Formula & Space group & Case & Theory & Result \\
\hline
Y$_3$Ir$_2$In$_4$ & P$\bar{6}$ & neutral hydrogen at an interstitial site, 27-atom cell & r2SCAN & largest host-atom relaxation distance 0.094 Å \\
Na$_3$InCl$_6$ & R3 & lead incorporated on the sodium sublattice (site 3 of 3), 1 in 9 & PBEsol & net μ$_{spin}$ per cell 1 μB; maximum site-projected spin moment 0.376 μB \\
zinc molybdenum oxide & C2/c & 2D form, 2 layers & rVV10 & E$_{vac}$ − E$_{CBM}$ 5.03 eV \\
Na3CrSiCO7 & P21/m & - & AM05 & maximum site-projected spin moment 2.310 μB \\
Ba$_2$CdH$_6$ & I4/mmm & - & r2SCAN+SOC & theoretical largest spacing between adjacent energy levels near the Fermi level 1.751 eV; theoretical energy of the lowest unoccupied state relative to the highest occupied state 1.751 eV \\
Mg$_6$TlIn$_3$Ga$_6$ & C2 & - & r2SCAN & theoretical band gap 0.00 eV \\
Ni2CuSn4 & R-3m & (0001) surface, 8.6 Å film & PBEsol & WF 4.15 eV \\
BaCu$_2$Al$_3$ & Cmcm & gold incorporated on the copper sublattice, 1 in 8 & AM05 & near-Fermi-level density of states (DOS, window half-width ≈ 0.4 eV) 0.292 states/eV per atom \\